Simulation summary

Formula, Symmetry, System, Theory, Remark, Formation energy [eV/atom]
monoclinic Au1 La1 S2, C2/m, -, MACE-MPA-0 (machine-learned potential), -, -1.35
orthorhombic C1 Cr2 La1 Lu1 Si2, Cmcm, -, r2SCAN+rVV10, -, -0.43
orthorhombic Ca3 In2 Mg2, Immm, -, PBEsol, -, -0.31
monoclinic Au1 P1 S2, Pm, "atomically thin sheet, 1 layer thick", MS-PBEl, doubtful: it includes the strain energy of another functional's geometry, -0.10